Calculated properties

* bond scission of adsorbed CHC(O)O that gives CC(O)O* and H* on ruthenium (10-15): rev-vdW-DF2 C-H distance in the transition state (breaking bond) 1.36 Å, magnitude of the transition state's imaginary frequency (rigid slab) 403 cm-1, net Bader charge on the adsorbate in the transition state -1.24 e, zero-point correction to the forward barrier -0.17 eV